Calculated properties

Within HSE06, a Mg substitutional on Al in wurtzite aluminum antimonide (space group P63mc) is found to have a (-/0) charge transition level above the VBM of 0.05 eV and a (-/0) charge transition level below the CBM of 1.59 eV.
Within HSE06, Sn migration by the vacancy mechanism in HfO2 (space group Pca21) (polar orthorhombic, on Hf's site, paired with a vacancy of Hf, charge -4) (remark: The r2SCAN search in the smaller supercell gave a path whose top lies 0.5 eV above this path's highest saddle in that same cell; The r2SCAN search in 96 sites also met a path whose top is at only about 2.2 eV) is found to have a migration barrier height along [0 0 1] of 2.48 eV and a highest saddle-point energy for solute jumps of 2.48 eV.
The (110) face of Cu6MgO8 (copper magnesium oxide) (space group Fm-3m) (a half layer of O termination above a half layer of Cu, a half layer of O and Cu2MgO4) was studied in r2SCAN, where its directionally averaged tensile surface stress equals 1.0 N/m.
A Pm substitutional on Ca in dolomite calcium magnesium carbonate (space group R-3) was studied in r²SCAN with HSE06 band edges, where its ZPL energy for hole capture by the 0 charge state equals 5.26 eV, its relaxation energy E_rel (hole capture, initial charge 0) equals 2.52 eV, its ⟨ħω⟩ (h⁺ capture, initial q = 0) equals 94 meV, its classical hole capture barrier (q = 0) equals 0.74 eV, its peak emission energy Eem for hole capture at charge 0 (if radiative) equals 2.74 eV and its PL FWHM (300 K, hole capture, initial charge 0) equals 1.17 eV.
Within r²SCAN+U+rVV10, the (10-14) surface of molysite (FeCl3) (space group R-3) (ending in FeCl2 over Cl) is found to have a m_loc of the uppermost Fe sites of 3.85 Bohr magnetons.
The (110) face of Ti5Si4 (titanium silicide) (space group P41212) (a half layer of Ti termination above 2 Si) was studied in r2SCAN, where its surface energy σ equals 2.10 J m⁻².
Within r2SCAN, the (110) surface of diopside (CaMgSi2O6) (space group C2/c) (ending in O (out of SiO2) over SiO (out of SiO2) and O) is found to have a computed surface bandgap Eg of 4.30 eV.
Within DD-RSH-CAM, an Al substitutional on Mg in CaMg2As2 (calcium magnesium arsenide) (space group P-3m1) is found to have a (0/+) charge transition level above the VBM of 2.08 eV and a (0/+) charge transition level below the CBM of 0.03 eV.